Computed values

PET-OMat-S (machine-learned potential) predicts that the (11-20) surface of CuNiSr2P2 (P-6m2) (film 7.9 angstroms in thickness) has a surface energy of 0.9 J/m².